With HISS, we obtain for interstitial H in monoclinic ZrO2 [P21/c] (net spin 0 μB at charge +1 and 1 μB at charge 0) (remark: one charge is never the lowest (negative U); such values missed their lab check) a relaxation energy in charge state +1, from the equilibrium geometry of charge state 0 of 0.98 eV, a Huang–Rhys factor in charge state +1, starting from the geometry of charge state 0 of 18, an effective phonon energy ħΩ in charge state +1, along the +1/0 configuration coordinate of 47 meV and an effective phonon energy ħΩ in charge state 0, along the +1/0 configuration coordinate of 43 meV.